Computed values

According to PBEsol+SOC, Fe2O5 in C2/m (remark: not the ground state) has a magnetic moment of 0.53 μB/atom.
According to r2SCAN meta-GGA, Ba4HfGe3O12 in P4/mmm has a lowest optical phonon at the zone centre (negative if imaginary) of 61.52 cm⁻¹, a mean electronic relative permittivity of 4.611 and a long-wavelength refractive index (mean over directions) of 2.147.
According to MACE-MPA-0 (machine-learned potential), tetragonal NiAu3 in P4/mmm (biaxially strained by -4.5% in the (001) plane) (remark: without LO-TO splitting) has a highest zone-center phonon of 191 cm-1.
At the MS0 level, trigonal Ba2SrS3 in P-3m1 shows a formation energy of -2.35 eV/atom.
At the r2SCAN meta-GGA level, tetragonal ZrNbP in I4/mmm shows a formation energy of -1.13 eV/atom.
According to r2SCAN meta-GGA, orthorhombic NaAlH4 in Cmcm (at the lattice parameters of NaGaH4) has a static dielectric constant of 6.2.
According to HSE06 hybrid DFT, tetragonal Hg5Zn2S7 in I-4m2 has a calculated band gap of 0.97 eV.
At the PET-OMat-S (machine-learned potential) level, trigonal TaSi5C6 in P3m1 (remark: without LO-TO splitting) shows a highest zone-center phonon of 868 cm-1.
At the rSCAN level, rhombohedral NbZrCN in R3m shows a calculated band gap of 0.00 eV.
At the rSCAN level, monoclinic Sn2Si3C3 in Pm (biaxially strained by +1% in the (100) plane) shows a density of states within about 0.2 eV of the Fermi level of 0.174 states/eV per atom.
According to HSE06 hybrid DFT, monoclinic NbW2CN2 in Cm has a formation energy of -0.56 eV/atom.
According to r2SCAN meta-GGA, CuPt4Al5 in P4/m has a calculated band gap of 0.00 eV.
In the lab, unstrained KTaO3 (cubic perovskite, Pm-3m) shows a = 3.99 Å and a density of 7.012 g/cm³. According to r2SCAN meta-GGA, cubic KTaO3 in Pm-3m (under uniaxial strain of -1% in the [111] direction) has a lattice constant a of 3.984 Å, a density of 7.037 g/cm³, a mean distance to the nearest neighbour of 2.155 Å, a shortest distance from Ta to its first shell of neighbours of 1.992 Å, a longest distance from Ta to its first shell of neighbours of 1.992 Å and a mean transverse strain of 0.282 %.
According to PET-OMAD-S (machine-learned potential), Ca3CuAl3Sn2 in P-62m has a formation energy of -0.45 eV/atom.
At the DFT (PBEsol) level, rhombohedral InSbO3 in R3m (under 1.5 GPa pressure) shows a calculated band gap of 2.87 eV.
At the HSE06 hybrid DFT level, monoclinic CaPN in P2_1/m shows a bulk modulus of 78 GPa.
At the HSE06 hybrid DFT level, orthorhombic CaCdCu4O6 in Pmm2 (biaxially strained by +1.5% in the (100) plane) shows a calculated band gap of 0.00 eV.
According to HSE06 hybrid DFT, rhombohedral MgZn3S2Se2 in R3m has a calculated band gap of 2.58 eV.
According to DFT (PBEsol), monoclinic MgCd4Te2S3 in Cm (remark: doubtful) has a mean electronic relative permittivity of 6.910 and a long-wavelength refractive index (mean over directions) of 2.629.
At the DFT (PBEsol) level, hexagonal Ti4ZnInN2 in P-6m2 shows a bulk modulus of 149 GPa.
At the AM05 level, orthorhombic MgCdZn3Se5 in Imm2 shows a formation energy of -0.69 eV/atom.
At the MACE-MPA-0 (machine-learned potential) level, tetragonal NaGaI4 in I-4 shows a shear modulus (Hill average) of 1.56 GPa, a Young's modulus (Hill average) of 4.04 GPa, an elastic constant C11 of 3.41 GPa, an elastic constant C12 of 2.21 GPa, an elastic constant C13 of 3.63 GPa and an elastic constant C33 of 9.04 GPa.
At the r2SCAN meta-GGA level, tetragonal Li2Be2PSb in P4mm (at the lattice parameters of Li2Be2PAs) shows a mean distance to the nearest neighbour of 2.358 Å and a mean distance from the Sb site to its 4 nearest neighbours of 2.429 Å.
According to DFT (PBEsol), FePdAl2 in P4/mmm has an elastic Debye temperature of 539.1 K.